Calculated properties

Au₃AgIn (P3m1), under biaxial strain of +1% in the (0001) plane by LDA => volume 19 Å^3/atom
ordered InSe₀.₇₅S₀.₂₅ (P6̄m2) by LDA => energy difference ΔE with respect to the P3m1 arrangement having 17% dissimilar-atom pairs -0.462 meV per atom
Mg3GeO4 (Cm) by LDA => average electron effective mass 0.40 m_e
WTaRh3Al7 (P312) by PBEsol (remark: doubtful) => DOS near EF (about ±0.4 eV) 0.666 states/eV per atom